InAuCuSn (P3m1) by GGA-PBE -> density of states N(E) averaged over approximately EF ± 0.2 eV 0.366 states/eV per atom, mean carrier speed at the Fermi energy 10.17 10⁵ m/s
hexagonal WC (P-6m2) by RPBE -> density of states N(E) averaged over approximately EF ± 0.2 eV 0.144 states/eV per atom, direction-averaged ωp 3.055 eV, unscreened plasma energy in the basal plane 3.052 eV, c-axis Drude plasma frequency 3.061 eV, ρ0λ averaged over transport directions 27.90 10⁻¹⁶ Ω m², basal-plane ρλ 26.81 10⁻¹⁶ Ω m²
trigonal Zr3MoAl2N2 (P3m1, No. 156) by WC -> density of states N(E) averaged over approximately EF ± 0.2 eV 0.381 states/eV per atom
tetragonal LaAlGe (I41md, No. 109) by r2SCAN meta-GGA (remark: doubtful) -> density of states N(E) averaged over approximately EF ± 0.2 eV 0.151 states/eV per atom
cubic Ni2AgSi (Fm-3m, No. 225) by DFT-LDA -> density of states N(E) averaged over approximately EF ± 0.2 eV 0.529 states/eV per atom, mean carrier speed at the Fermi energy 6.216 10⁵ m/s
hexagonal Be (P63/mmc, No. 194), -2.4% uniaxial deformation along [0001] by GGA-PBEsol -> density of states N(E) averaged over approximately EF ± 0.2 eV 0.065 states/eV per atom, direction-averaged ωp 6.057 eV, unscreened plasma energy in the basal plane 6.471 eV, c-axis Drude plasma frequency 5.130 eV, ρ0λ averaged over transport directions 17.03 10⁻¹⁶ Ω m², basal-plane ρλ 15.32 10⁻¹⁶ Ω m²
WC-type NbN, external pressure of 1.5 GPa by GGA-PBE -> density of states N(E) averaged over approximately EF ± 0.2 eV 0.115 states/eV per atom
C54-TiSi2, external pressure of 2 GPa by GGA-PBE -> density of states N(E) averaged over approximately EF ± 0.2 eV 0.370 states/eV per atom
TaTiMo (P3m1), on the lattice of TaWMo by r2SCAN meta-GGA -> density of states N(E) averaged over approximately EF ± 0.2 eV 1.018 states/eV per atom, direction-averaged ωp 5.054 eV, unscreened plasma energy in the basal plane 4.713 eV, c-axis Drude plasma frequency 5.676 eV, ρ0λ averaged over transport directions 8.352 10⁻¹⁶ Ω m², basal-plane ρλ 9.453 10⁻¹⁶ Ω m²
AlB2-type ScB2 by r2SCAN meta-GGA -> density of states N(E) averaged over approximately EF ± 0.2 eV 0.274 states/eV per atom, mean carrier speed at the Fermi energy 6.391 10⁵ m/s
cubic LiAg2Ge (Fm-3m, No. 225), lattice fixed to that of LiCu2Ge by AM05 -> density of states N(E) averaged over approximately EF ± 0.2 eV 0.194 states/eV per atom, mean carrier speed at the Fermi energy 12.76 10⁵ m/s
cubic ScAg2Al (Fm-3m, No. 225) by LAK -> density of states N(E) averaged over approximately EF ± 0.2 eV 0.366 states/eV per atom, mean carrier speed at the Fermi energy 5.992 10⁵ m/s